tetragonal Cu₂HgPbS₄ (No. 121) by WC → mean atomic volume 22 Å³ per atom
monoclinic Sc₆As₂PS₃ (No. 12) by TPSS → D(E) averaged from about 0.4 eV below to about 0.4 eV above EF 0.392 states/eV per atom
orthorhombic Ta₂NiSi₂ (No. 71) by AM05 (remark: doubtful: it includes the strain energy of another functional's geometry) → heat of formation -0.8 eV/atom
monoclinic Al₂S₃ (No. 9) by r2SCAN meta-GGA → heat of formation -1.3 eV/atom [lab value: Al2S3 (P61): formation enthalpy = -172.9 kcal/mol (298 K, combustion microbomb calorimetry)]